{"formula": "wurtzite GaN", "sg": "P63mc", "case": "vacancy of Ga, net spin 1 μB at charge -2 and 0 μB at charge -3", "xc": "DD-r2SCAN", "remark": "such values missed their lab check", "emission width at 0 K (hole capture at charge -3) [eV]": 0.39}
{"formula": "InGaZnO4", "sg": "P2/m", "case": "point defect Cr_Ga, cation-ordered structure, total magnetic moment 2 μB for q = +1 and 3 μB for q = 0", "xc": "DFT-HSE06", "remark": "such values missed their lab check", "emission width at 0 K (hole capture at charge 0) [eV]": 0.52}